Simulation summary

When Cl$_{12}$FeMg$_5$ (C2/m, No. 12) is calculated with r²SCAN+U+rVV10 shifted to the HSE06 gap, the refractive index at long wavelengths is 1.74, the electronic permittivity is 3.02, the refractive index at 589 nm is 1.76, the birefringence at long wavelengths is 0.034, the birefringence at 589 nm is 0.036 and the Abbe number is 48.

We ran r²SCAN shifted to the HSE06 gap+SOC on Se$_4$TeZn$_5$ (R3m, No. 160) and found that its refractive index at long wavelengths is 2.54, its electronic permittivity is 6.47, its refractive index at 589 nm is 2.73, its birefringence at long wavelengths is 0.005, its birefringence at 589 nm is 0.050 and its onset of direct absorption at 1 per μm is 2.22 eV.